Task: estimate the r²SCAN result for a Zn atom (bonded to 5 O at 1.96 to 2.30 Å) in InGaZnO₄ in the amorphous phase (defect-free, quenched sample 3) (remark: such values missed their lab check; a learned potential made the glass).
Answer: nuclear quadrupole coupling constant C_Q of ⁶⁷Zn 26.1 MHz and EFG asymmetry parameter η 0.72

Q: What does r²SCAN give for interstitial Mo in Mo5Si3 (I4/mcm) (remark: not checked against measurements; its lowest form is Mo on Si's site plus Si interstitial)?
A: The effective energy of formation of the defect at 300 °C, stoichiometric crystal is 5.60 eV and the pairing energy (Mo on Si's site and Si interstitial, isolated defects minus complex) is 0.48 eV.

Q: What does RPBE on r2SCAN geometries give for slip by 1/3[-12-10] on (10-10) in Y (P63/mmc) (remark: not checked against measurements)?
A: The γ_us (normal relaxation only) is 187 mJ/m².

Q: What does transition-state theory on HSE06-D3(BJ)//r2SCAN+rVV10 give for the reaction [C5H5N]H* + Hf(NMe2)4 → [C5H5N]Hf(NMe2)3* + HNMe2 (Hf(NMe2)4 = tetrakis(dimethylamido)hafnium) at a full inhibitor layer of pyridine (bound by pyridine + H* → C5H6N*; 1.4 per nm²), less one molecule per cell, on OH-terminated amorphous TiO₂ (4.1 OH nm⁻²) (1.46 nm² cell, gas at 10 Pa) (remark: not checked against measurements; a higher saddle may lie on the way; from a constrained structure, not a true saddle; one patch of a glass that a learned potential made; with estimated vibrations)?
A: The decadic logarithm of the rate coefficient in s⁻¹ for reaction out of the adsorbed state at 250 °C is 1.2.

Task: estimate the HISS result for an N vacancy near the interface of Si3N4 on the polar faces of Al0.25Ga0.75N (3.7 Å into the amorphous Si3N4 from interface 2, the N face, (000-1), of Al0.25Ga0.75N against Si3N4, at a site bonded to 3 Si) (remark: one site in one model; shallow levels aren't counted; includes a wider rearrangement of the stack; the carrier is trapped on other atoms nearby; the defect moves or rebonds away from this site).
Answer: charge state with minimum formation energy at the Al₀.₂₅Ga₀.₇₅N VBM 3 e and q (E_F at Al₀.₂₅Ga₀.₇₅N CBM) -1 e

Task: estimate the r2SCAN with half a core hole result for an O atom (neighbours Zn at 1.85 Å (which has 4 O), Zn at 1.86 Å (4 O), In at 2.02 Å (6 O); 3.45 Å from the defect) at an O vacancy (charge +2; the missing O was bonded to 4 Zn; nearest metals Zn at 2.4 Å, Zn at 2.5 Å, Zn at 2.6 Å, Zn at 2.6 Å and Zn at 3.3 Å) in indium zinc oxide (amorphous, 1 In per 3 Zn) (1 eV broadening, energy scale calibrated to ZnO's measured peak) (remark: not checked against measurements; a learned potential made the glass; includes a lasting rearrangement of the glass).
Answer: O K-edge absorption cross section at the 1st of 4 peaks 0.82 Mb, O K-edge absorption cross section at the 2nd of 4 peaks 0.77 Mb, O K-edge XANES peak cross-section (peak 3 of 4) 0.83 Mb and O K-edge XAS peak cross-section (peak 4 of 4) 0.58 Mb

Q: What does ωB97M(2)//PBE0-D3(BJ) give for the gas-phase reaction SiF3(iPr-amd) → SiF3 + iPr-amd (iPr-amd: N,N'-diisopropylacetamidinato) (remark: not checked against measurements)?
A: The bond dissociation enthalpy at 298 K is 466.7 kJ mol⁻¹.

Q: What does rev-vdW-DF2 give for Ti_3 cluster adsorbed on a freestanding MoS₂ monolayer with a top-side S vacancy concentration of 1/16 (lowest form found, unreacted with the surface) (remark: the same calculation in r2SCAN+rVV10 missed its lab check; each separated part has a vacancy of its own; the flat form isn't level)?
A: The binding energy per atom relative to isolated adatoms (positive = bound) is -1.32 eV.

Q: What does r2SCAN+rVV10 give for a surface W atom (bonded to 10 W, and to O, C and Mo of the adsorbate; 0.1 Å above the adsorbate-free surface's top heavy atom) beside the adsorbed product of the step Mo(CO)6 → Mo(CO)5* + CO* on pristine tungsten (110) substrate (coverage 0.88 per nm²) (remark: the product may have lower forms)?
A: The length of the shortest tungsten–tungsten bond is 2.69 Å, the largest bond length d(W–W) is 3.23 Å, the surface–adsorbate W–O bond length is 2.32 Å, the surface–adsorbate W–C bond length is 2.37 Å and the surface–adsorbate W–Mo bond length is 3.37 Å.

Q: What does a collision-limit estimate on ωB97M(2)//PBE0-D3(BJ) give for the gas-phase reaction BPhCl2 → BCl2 + Ph (remark: not checked against measurements)?
A: The log10 of an upper bound on the high-pressure rate constant in s⁻¹ at 200 °C is -36.2, the log10 of an upper bound on the high-pressure rate constant in s⁻¹ at 300 °C is -26.5 and the log10 of an upper bound on the high-pressure rate constant in s⁻¹ at 400 °C is -19.6.

Q: What does DD-r2SCAN give for Re at the Ga position in α-GaN (net spin 1 μB at charge +1 and 0 μB at charge 0) (remark: such barriers missed their lab check, and real ones can be far lower)?
A: The classical activation energy for electron capture at charge +1, from the CC diagram is 0.00 eV and the electron capture barrier from Marcus theory (initial charge state +1) is 0.00 eV.

Task: estimate the rev-vdW-DF2 result for loss of one Cl atom from adsorbed SiH₃Cl to the surface, forming SiH₃* and Cl*, on Si-terminated MoSi₂(112) in the tetragonal phase.
Answer: silicon-chlorine distance in the activated complex (bond being broken) 2.28 Å, magnitude of the imaginary frequency at the transition state in the rigid-slab approximation 156 cm⁻¹, net QTAIM charge on the adsorbate in the transition state -0.17 e and ZPE difference between transition state and initial state -0.03 eV

Q: What does ωB97M(2)//PBE0-D3(BJ) give for the gas-phase reaction MoO(OiPr)4 → MoO(OH)(OiPr)3 + propene (remark: not checked against measurements)?
A: The H_TS − H_reactants at 298 K, single step is 214.5 kJ mol⁻¹.

Q: What does HSE06 (partly with r2SCAN force constants) + T-matrix and Boltzmann transport give for B at the Be position in wurtzite BeO (charge +1, no free-carrier scattering, averaged over directions) (remark: the same calculation in r2SCAN missed its lab check on dopants that give free carriers; the defect's scattering is probably a little low)?
A: The defect density required to reduce the lattice thermal conductivity by 10% at 300 K is 2.2e+19 per cm³ and the defect density required to reduce the lattice thermal conductivity by 50% at 300 K is 4.2e+20 per cm³.

Task: estimate the transition-state theory on optB88-vdW//r2SCAN+rVV10 result for the reaction [C4H9O3P]H* + Hf(NMe2)4 → [C4H9O3P]Hf(NMe2)3* + HNMe2 (Hf(NMe2)4 = tetrakis(dimethylamido)hafnium) at a full inhibitor layer of butylphosphonic acid (bound by BuPO3H2 + OH* → PC4H10O3* + H2O; 5.6 per nm²) on Cu native-oxide surrogate, Cu₂O(100) with 5.6 bridging OH per square nanometer (1.43 nm² cell, gas at 10 Pa) (remark: not checked against measurements; from a constrained structure, not a true saddle; with estimated vibrations).
Answer: activation energy of the reaction from the adsorbed state, from the local Arrhenius slope at 250 °C 5.65 eV, decadic logarithm of the rate coefficient in s⁻¹ for reaction out of the adsorbed state at 250 °C -44.5 and log10 of the reaction probability at 250 °C -57.4

Q: What does PBEsol give for wz-AlN:Ca,Ge with 8.33% Ca and 8.33% Ge as percentages of all cation sites (stress-free, one quasi-random Al40Ca4Ge4N48 cell, lowest unconstrained path found for polarization reversal in 48 formula units) (remark: not checked against measurements)?
A: The transition-state energy for polarization switching, relative to the initial polar state is 76.2 meV per formula unit.